Simulation summary

| Formula | Symmetry | System | Method | Volume [Å^3/atom] |
|---|---|---|---|---|
| AlLiSiS4 | I-4 | - | MS0 | 21.3 |
| InAl2B2As5 | P1 | P1 order with 63% unlike pairs | DFT-r2SCAN | 19.8 |